C$_{2}$Ge$_{2}$PbSiTa$_{2}$ (space group P2, No. 3) was studied in DFT-PBE, where its ρ equals 8.231 g/cm3, its mean nearest-neighbour distance equals 2.166 Å, its lattice parameter a equals 5.227 Å, its b-axis length equals 5.806 Å, its unit cell dimension c equals 5.331 Å and its β angle of the conventional unit cell equals 107.1 degrees. Within rSCAN, neutral antisite As on the Ru sublattice in löllingite-type As$_{2}$Ru (24-atom cell, Ru-rich) (remark: doubtful: it includes the strain energy of another functional's geometry) is found to have a defect formation energy of 5.00 eV. BrKO$_{3}$(11-20) surface (space group R3m, No. 160) (8.9 Å film) was studied in HSEsol, where its electron affinity (EA) equals 2.03 eV. Within DFT-PBEsol, the (001) surface of Li2HOI (space group Pnma) (13.0 Å film) is found to have a surface energy γ of 0.22 J/m². As$_{2}$In$_{3}$P(11-20) surface (space group P3m1, No. 156) (4.3 Å film) was studied in DFT-PBE, where its electron affinity (EA) equals 3.57 eV. Within MS2, BRbSe$_{3}$(010) surface (space group P2$_{1}$/c, No. 14) (12.3 Å film) is found to have an ionisation energy of 4.00 eV. Within SevenNet-l3i5 (machine-learned potential), rock salt NSc(001) surface (4.5 Å film) is found to have a surface energy γ of 1.01 J/m². Within DFT-PBE, α-Bi(0001) surface (3.8 Å film) is found to have an ionisation energy of 4.69 eV. CoRuSi$_{2}$ (space group P2$_{1}$, No. 4) was studied in SevenNet-l3i5 (machine-learned potential), where its VRH shear modulus G equals 68.94 GPa and its Hill-averaged Young's modulus equals 184.8 GPa. Within DFT (r2SCAN), AgCuNiSn (space group F-43m, No. 216) is found to have a min. optical phonon freq. at Γ (imag. as negative) of 129.5 cm⁻¹. A (110)-oriented film of Co$_{2}$MnSi (about 8 Å thick, with Rh for the outermost Co) was studied in DFT-PBEsol, where its density of states within about 0.2 eV of the Fermi energy equals 0.547 states/eV per atom, its spin polarization P close to the Fermi level equals 10.58 % and its maximum atom-resolved spin moment equals 3.483 Bohr magnetons. IrMo(11-20) surface (space group P-6m2, No. 187) (6.9 Å film) was studied in DFT-PBEsol, where its mean nearest-neighbour distance equals 2.607 Å, its vertical distance between the film's topmost and bottommost nuclei equals 5.354 Å and its separation of the closest pair of atoms equals 2.580 Å.